{"compound": "amorphous Ga2O3", "system": "Ga atom (neighbours O at 1.84, 1.86, 1.90 and 1.93 Å; nearest metal Ga at 2.84 Å; 2.55 Å from the defect) at an O vacancy (charge +2; the missing O was bonded to 3 Ga; nearest metals Ga at 2.3 Å, Ga at 2.3 Å, Ga at 2.5 Å, Ga at 3.1 Å and Ga at 3.1 Å)", "method": "HSE06 on r²SCAN geometries", "remark": "such values missed their lab check; a learned potential made the glass", "⁷¹Ga quadrupolar coupling constant C_Q [MHz]": 29.5, "quadrupolar asymmetry": 0.50}